HSEsol gives Ga15TcON15 [Cm] a largest local moment of 2.72 μB, a Js of 0.00 T and an energy gain of the FM state over the most stable alternative spin configuration of -2 meV per magnetic atom.
r2SCAN gives Ir₄O₁₅Sr₇ [R32] a mean specific surface energy of the Wulff polyhedron of 0.81 J m⁻², a surface area fraction of the dominant form on the equilibrium crystal shape of 59 %, a flatness of the crystal's equilibrium form of 1, an equilibrium crystal shape (ECS) elongation of 2.1, an equilibrium crystal shape (ECS) sphericity Ψ of 0.87 and a formation energy E_f of 5 nm NPs of -1.970 eV/atom.